Calculated properties

formula  space group  system  theory  result
intermetallic TiPtAl  P63/mmc, #194  -  HSE06 hybrid DFT  lowest optical phonon at the zone centre (negative if imaginary) 89.26 cm⁻¹
intermetallic TiNiCuAl  F-43m, #216  +0.5% (001) biaxial strain  DFT (PBEsol)  lowest optical phonon at the zone centre (negative if imaginary) 130.6 cm⁻¹
Be2SnSiP4  I-4, #82  -  DFT (PBEsol)  lowest optical phonon at the zone centre (negative if imaginary) 127.5 cm⁻¹; mean lattice thermal conductivity at 300 K 40.87 W/(m K); lattice thermal conductivity across the c axis at 300 K 43.24 W/(m K); lattice thermal conductivity along the c axis at 300 K 36.15 W/(m K); mean lattice thermal conductivity at 300 K with a single isotope of each element 44.79 W/(m K)
Sr2CaSnTe2Se2  P2/m  -  r2SCAN meta-GGA  lowest optical phonon at the zone centre (negative if imaginary) -44.02 cm⁻¹; mean electronic relative permittivity 6.882; long-wavelength refractive index (mean over directions) 2.623
Li2CrOF5  Cm, #8  at the lattice parameters of Li2MoOF5  DFT (PBEsol)  lowest optical phonon at the zone centre (negative if imaginary) 126.8 cm⁻¹
In4Sb3Bi  P-43m, #215  +3% (001) biaxial strain  DFT (PBEsol)  lowest optical phonon at the zone centre (negative if imaginary) 30.49 cm⁻¹
BeInAlSe4  I-4  -  PET-OMat-S (machine-learned potential)  lowest optical phonon at the zone centre (negative if imaginary) 78.02 cm⁻¹; mean lattice thermal conductivity at 300 K 6.811 W/(m K); lattice thermal conductivity across the c axis at 300 K 6.807 W/(m K); lattice thermal conductivity along the c axis at 300 K 6.820 W/(m K); mean lattice thermal conductivity at 300 K with a single isotope of each element 6.974 W/(m K)
ordered Sn0.25Si0.75  Imm2, #44  -1.6% [001] uniaxial strain  HSE06 hybrid DFT  lowest optical phonon at the zone centre (negative if imaginary) 51.56 cm⁻¹
TaNb5AsBi5  Imm2  -  MACE-MPA-0 (machine-learned potential)  lowest optical phonon at the zone centre (negative if imaginary) 22.17 cm⁻¹
CsBaN3O6  R3, #146  -  DFT (PBEsol)  lowest optical phonon at the zone centre (negative if imaginary) 37.07 cm⁻¹; mean electronic relative permittivity 2.499; long-wavelength refractive index (mean over directions) 1.581; birefringence (extraordinary less ordinary index) 0.023
barium strontium molybdenum oxide (BaSrMo2O8)  Pm, #6  +0.8% (100) biaxial strain  r2SCAN meta-GGA  lowest optical phonon at the zone centre (negative if imaginary) 44.61 cm⁻¹
intermetallic CaZnSn  C2/m, #12  -  PET-MAD-S 1.6 (machine-learned potential)  lowest optical phonon at the zone centre (negative if imaginary) 71.19 cm⁻¹
ordered Cs0.5K0.5Br  Fm-3m, #225  -  DFT (PBEsol)  lowest optical phonon at the zone centre (negative if imaginary) 67.07 cm⁻¹; mean electronic relative permittivity 3.077; long-wavelength refractive index (mean over directions) 1.754; birefringence (extraordinary less ordinary index) 0.000
RbNaCa2AsSb  P4mm, #99  -  PET-OMAD-S (machine-learned potential)  lowest optical phonon at the zone centre (negative if imaginary) -27.11 cm⁻¹
Li3TaSe2Te2  Cmm2, #35  +1.5% [010] uniaxial strain  r2SCAN meta-GGA  lowest optical phonon at the zone centre (negative if imaginary) 40.57 cm⁻¹; mean electronic relative permittivity 3.630; long-wavelength refractive index (mean over directions) 1.905
magnesium zinc oxide (MgZn5O6)  P-3m1, #164  under uniaxial strain of +1% in the [0001] direction, other dimensions fixed  r2SCAN meta-GGA  lowest optical phonon at the zone centre (negative if imaginary) 65.73 cm⁻¹; mean electronic relative permittivity 4.420; long-wavelength refractive index (mean over directions) 2.102
In3BPSb3  R3m, #160  -  PET-OMat-S (machine-learned potential)  lowest optical phonon at the zone centre (negative if imaginary) 29.34 cm⁻¹
europium palladium copper phosphide (Eu2PdCuP2)  P-6m2, #187  -  DFT (PBEsol)  lowest optical phonon at the zone centre (negative if imaginary) 78.15 cm⁻¹
Ag2CdSiSeTe3  Cm, #8  -2.4% (100) biaxial strain  HISS  lowest optical phonon at the zone centre (negative if imaginary) 31.75 cm⁻¹
CuAg  Fd-3m  -  PET-OMAD-S (machine-learned potential)  lowest optical phonon at the zone centre (negative if imaginary) 71.01 cm⁻¹
gadolinium potassium sodium sulfide (Gd3KNa2S6)  C2/m, #12  -  SevenNet-0 (machine-learned potential)  lowest optical phonon at the zone centre (negative if imaginary) 67.16 cm⁻¹
lead magnesium selenide (Pb3MgSe4)  P4/mmm, #123  -  r2SCAN meta-GGA  lowest optical phonon at the zone centre (negative if imaginary) -97.43 cm⁻¹
indium niobium oxide (InNbO4)  P2/c, #13  pressurized to 4 GPa  DFT (PBEsol)  lowest optical phonon at the zone centre (negative if imaginary) 117.2 cm⁻¹
ZrAuAl2  P4/mmm  -  HSE06 hybrid DFT  lowest optical phonon at the zone centre (negative if imaginary) 87.20 cm⁻¹